Computed values

Calculations on the band of the rock of CH3 bonded to C (mixed with the twist of CH2 bonded to C and Mo; the higher in wavenumber of 2 such; one mode per cell) at the reacting site after the step O-MoCl4* + AlEt3 → O-MoEtCl3* + AlEt2Cl (earlier: MoCl5 binds at O-H and loses Cl as HCl) on OH-terminated α-cristobalite SiO2(101) with 4.9 single Si-OH groups per nm² (A_cell = 1.6 nm²) with r²SCAN+rVV10 (remark: such values missed their lab check in r2SCAN+rVV10; the product may have lower forms) yield a wave number (harmonic) of 1226 cm⁻¹ and a vibrational wavenumber in the harmonic approximation with hydrogen exchanged for deuterium of 968 cm⁻¹.